Calculated properties

At the HSE06 level, S on O's site next to a vacancy of O in beta-Ga2O3 (C2/m) (on the O site with 3 Ga neighbours at a mean 1.91 Å and the O site with 3 Ga neighbours at a mean 1.87 Å, net spin 1 μB at charge +1 and 0 μB at charge 0, in a metastable form at charge +1) (remark: one charge is never the lowest (negative U); the host also self-traps holes; such values missed their lab check) shows an emission width at 0 K (hole capture at charge 0) of 0.47 eV.
According to PBE0-D3(BJ)/SMD//B3LYP-D4, Si–N bond cleavage by aqueous H₂PO₄⁻ in the silicon nitride cluster model Si(NH₂)(OH)₂-NHSiH₃ (3 additional explicit water molecules, 1 M etchant, associative mechanism) (remark: this method missed its lab check) has a Gibbs energy of the reactant complex relative to the separated reactants (25 °C) of -7.2 kJ/mol, a Gibbs energy of the first transition state relative to the separated reactants (Si-O forms, 25 °C) of 21.5 kJ/mol, a Gibbs energy of the first intermediate relative to the separated reactants (adduct, 25 °C) of -30.2 kJ/mol, a Gibbs energy of the second transition state relative to the separated reactants (H transfer, 25 °C) of -1.2 kJ/mol, a Gibbs energy of the second intermediate relative to the separated reactants (adduct, 25 °C) of -8.6 kJ/mol and a Gibbs energy of the third transition state relative to the separated reactants (Si-N breaks, 25 °C) of 5.8 kJ/mol.
At the r²SCAN-D4//ωB97X-D3(BJ) level, the gas-phase ligand exchange VOCl3 + SiH3N(CH3)2 → VO(N(CH3)2)Cl2 + SiH3Cl (remark: not checked against measurements) shows an activation enthalpy at 298 K (from separated reactants, singlet path) of 18.3 kJ/mol.
According to PBEsol (partly with r²SCAN force constants) + T-matrix, the point defect Mo_Si in 4H-SiC (4H structure, defect on Si_k with net charge +1 and 1 unpaired electron) (remark: not checked against measurements; the defect's scattering is probably a little low; a charged defect's resonance can depend on the cell's size; leaves out scattering by the defect's spin or reorientation; rough, as its electronic state depends on the k-points; the force constants are rough; sensitive to a small gap between the defect's levels) has a lowest resonant phonon-scattering frequency (sharp or broad, from the scattering phase shifts) of 3.7 THz.
According to r2SCAN, a Zn atom (bonded to 4 O; 2.62 Å from the defect) at an O vacancy holding two H (charge +2; as one H on metal and a hydroxyl; the missing O was bonded to 2 Ga and 1 Zn; nearest metals Ga at 1.9 Å, Ga at 1.9 Å, Ga at 2.9 Å, Zn at 3.0 Å and Zn at 3.3 Å) in non-crystalline Ga-Zn oxide of metal composition Ga:Zn = 1:2 (remark: such values missed their lab check; a learned potential made the glass; the sign means little, as η is near 1) has a quadrupole coupling C_Q of ⁶⁷Zn of -28.2 MHz and a field-gradient asymmetry η of 1.
At the PBEsol ΔSCF on r²SCAN+rVV10 geometries level, a C atom (in C10H14IrO4; bonded to H and 2 C; one of 2 alike) of the adsorbed product of the step O-H* + Ir(acac)3 → O-Ir(acac)2* + Hacac on (1̄11)-oriented monoclinic HfO₂ after surface hydroxylation (2.3 × 10¹⁴ terminal and 2.3 × 10¹⁴ bridging OH groups/cm²) (θ = 0.76 nm⁻²) (remark: not checked against measurements; the product may have lower forms) shows a core-level C 1s binding-energy shift (relative to C bonded to H and 2 C in gaseous Ir(acac)3) of 0.05 eV.
According to PBEsol, Mg-doped Pbcn Hf₀.₇₅Zr₀.₂₅O₂ (6.25 cat.% Mg) with compensating O vacancies on 3.12% of O sites (stress-free, Hf₂₃Zr₇Mg₂O₆₂ SQS supercell, one configuration) (remark: not checked against measurements) has an energy relative to the polar Pca21 phase of 94.8 meV per formula unit.
At the RPBE-D3//r²SCAN+rVV10 level, iPrOH adsorbed on bare GaN(10-10) (coverage 1.01 per nm², reacted: split into C3H7O (on Ga) and H (on N), 1 O-H bond opened) (remark: not checked against measurements; other products may be lower) shows a reactive adsorption energy from the gas (negative if exothermic) of -2.21 eV.
According to rev-vdW-DF2, the decomposition of surface-bound SiI₂OH to surface-bound SiI₂ and OH on silicon-terminated Mo₅Si₃(110) (remark: not checked against measurements) has a reaction energy (each species adsorbed separately) of -0.12 eV.
At the ωB97X-D3(BJ) level, the transition state of the gas-phase oxidative addition Ru(C2H5)Cp(CO) + HF → RuH(C2H5)CpF(CO) (via the spin-singlet route) shows a F-H distance (breaking bond) of 1.35 Å, a F-H Mayer bond order (breaking bond) of 0.28, a Ru-F distance (forming bond) of 2.13 Å, a Ru-F Mayer bond order (forming bond) of 0.45, a Ru-H distance (forming bond) of 1.61 Å and a Ru-H Mayer bond order (forming bond) of 0.59.
At the LDA level, a 3-layer stack of α-In2Se3-type In2S3 (fourfold side down) in AbBcA BcCaB CaAbC stacking (stacking sequence read from the bottom up, capital letters denote anions) (remark: not checked against measurements; rough, as the gap is nearly or fully closed) shows a valence band maximum relative to the vacuum above of -7.175 eV and a conduction band minimum relative to the vacuum above of -7.218 eV.
According to PBEsol on HSE06 geometries, a Si_In-V_In pair in InP (charge -1, spin 1/2, about C1 symmetry, nucleus: P with 3 In at 2.51 to 2.53 Å, 3.95 Å from the atom with the most spin) has a net spin on the atom (in its Voronoi cell) of 0.048 electrons.
According to optB86b-vdW on r²SCAN geometries, vacancy-mediated migration of In in Os (P6₃/mmc) (occupying the Os lattice site, associated with a missing Os atom) (remark: not checked against measurements) has a migration barrier (within the (001) plane) of 3.20 eV, a upper bound on the migration barrier (in all three dimensions) of 3.34 eV, a top of the highest hop in which the guest moves (above the lowest guest-vacancy pair) of 1.10 eV and a solute-vacancy binding energy (positive if they attract) of 0.75 eV.
At the HSE06 level, Ge on Al's site next to Mg on Al's site in wurtzite AlN (P63mc) (charge -1, spin 1/2, about C1 symmetry, nucleus: Ge with 4 N at 1.90 to 2.00 Å, part of the defect and with the most spin) (remark: this charge is never the stable one; the isotropic part lacks core polarization) shows an isotropic ⁷³Ge hyperfine coupling a of -516 MHz and an axial ⁷³Ge hyperfine coupling b (A∥ = a + 2b) of -9.36 MHz.
According to HISS, interstitial H near the Si₂N₂O/Si(001) interface (depth 1.0 Å in Si (interface 1), bonded to 1 Si in charge state +1 and to 1 Si in charge state -1) (remark: one site in one model; includes a wider rearrangement of the stack; its depth differs with its charge; the same calculation in HSE06 missed its lab check) has an effective correlation energy U (charge 0) of -2.38 eV.
According to r²SCAN+rVV10, the band of the rock of CH3 bonded to C (mixed with the C-C stretch of CH3 bonded to C; the 2nd highest in wavenumber of 3 such; one mode per cell) at the reacting site after the step O-H* + SiMe3(OEt) → O-SiMe2(OEt)* + CH4 on OH-terminated α-cristobalite SiO₂(101) with 4.9 single Si-OH groups per nm² (cell covering 1.6 square nanometres) (remark: such values missed their lab check in r2SCAN+rVV10; the product may have lower forms) has a harmonic wavenumber of 1123 cm-1 and a harmonic wavenumber with D in place of H of 939 cm-1.